crystal; space group; system; method; computed Eg^dir [eV]
Sc2InGa3N6; P31m, #157; -; PBE; 2.057
GeSi2O6; C222, #21; (001) in-plane biaxial strain of +1.5%; HSE06@PBE; 6.442